- monoclinic PdTeO$_3$ (space group P2$_1$/m, no. 11): r2SCAN and r2SCAN+rVV10 ε(0) 9.5
- MnSO4 (space group Pmn21), at 600 K: r2SCAN+U third-order force as a percentage of the second-order force for classical thermal displacements 19, 4ph percentage of the scattering rate of heat-carrying modes 22, Wigner coherence term as a percentage of total κ$_L$ 30
- tetragonal ordered Sr$_{0.2}$Ca$_{0.8}$Te (space group I4/mmm, no. 139), evaluated at temperature T = 300 K: r2SCAN+rVV10 frequency at 50% cumulative lattice thermal conductivity 45 cm^-1, frequency at 90% cumulative lattice thermal conductivity 93 cm^-1
- cubic indium trifluoride (InF$_3$) (space group Pm$\bar{3}$m, no. 221): DFT-r2SCAN (remark: without LO-TO splitting) ω$_{max}$(Γ) 549 cm^-1